Simulation summary

harmonic transition-state theory on RPBE//rev-vdW-DF2 gives the reaction Mo(CH2CHCH2)Cp(CO)2* → Mo(CH2CHCH)Cp(CO)2* + H* on Mo(110) precovered with 1.7 CH2CHCH2 per nm² (cell cross-section 1.75 nm^2) (remark: an adsorbed state may be short-lived; may be too fast, as any rise to the separated fragments isn't counted) a log10 of the forward rate constant in s⁻¹ (200 °C) of 9.6, a log10 of the forward rate constant in s⁻¹ (300 °C) of 10.3 and a log10 of the forward rate constant in s⁻¹ (400 °C) of 10.8. harmonic transition-state theory on RPBE//rev-vdW-DF2 predicts that the ALD surface step N₂H₄* + Cl* → NH₂NH* + HCl* on Ru(0001) with 6.9 nm⁻² of preadsorbed Cl (cell cross-section 1.02 nm^2) (remark: the barrier may be too high, as the path starts above the reactants' lowest state) has a log10 of the forward rate constant in s⁻¹ (200 °C, per site at unit coverages) of 6.1, a log10 of the forward rate constant in s⁻¹ (300 °C, per site at unit coverages) of 7.7 and a log10 of the forward rate constant in s⁻¹ (400 °C, per site at unit coverages) of 8.9. harmonic transition-state theory on r2SCAN+rVV10//rev-vdW-DF2 predicts that C2* → 2 C* on the Ir(211) surface (remark: the same calculation in rev-vdW-DF2 missed its lab check on barriers) has a log10 of the forward rate constant in s⁻¹ (200 °C) of -2.6, a log10 of the forward rate constant in s⁻¹ (300 °C) of 0.1, a log10 of the forward rate constant in s⁻¹ (400 °C) of 2.1 and a log10 of the backward rate constant in s⁻¹ (300 °C, per site at unit coverages) of 0.1. harmonic transition-state theory on rev-vdW-DF2 predicts that BHCl₂(ads) → BCl₂(ads) + H(ads) on the Rh(111) surface (remark: this method missed its lab check on barriers) has a log10 of the forward rate constant in s⁻¹ (200 °C) of 13.0, a log10 of the forward rate constant in s⁻¹ (300 °C) of 13.1, a log10 of the forward rate constant in s⁻¹ (400 °C) of 13.1, a log10 of the backward rate constant in s⁻¹ (300 °C, per site at unit coverages) of 10.3 and a log10 of the reaction probability per collision from the gas (300 °C) of 0.0.